DFT results

O-site Te in cubic indium oxide (total magnetic moment 1 μB for q = +5 and 0 μB for q = +4) was studied in HISS (remark: one charge is never the lowest (negative U); it has rearranged away from the named sites; an unsure charge correction; such barriers missed their lab check, and real ones can be far lower), where its Marcus activation energy for electron capture by the defect in charge state +5 equals 0.59 eV.